Simulation summary

According to r2SCAN+rVV10, F substituting for O (site 1 of 4) in K2PbO2 [P-1] (1 in 16) (remark: doubtful: it includes the strain energy of another functional's geometry) has a substitution energy of -1.20 eV.